First-principles data

K2TeO3 in P321 | PBEsol | mean electron effective mass 1.14 m_e
InRu2Al3 in P4/mmm | HSE06 | lowest optical phonon at the zone centre (negative if imaginary) 79.65 cm⁻¹
Nb2RuN in P-6m2 | r2SCAN+rVV10 | volume 13.4 Å³/atom
WPd3 in I4/mmm, +2% [110] uniaxial strain | r2SCAN | density of states within about 0.2 eV of the Fermi level 0.638 states/eV per atom | mean Fermi velocity 4.097 10⁵ m/s | energy relative to the unstrained cell 4.945 meV/atom | uniaxial stress, positive in tension 5.039 GPa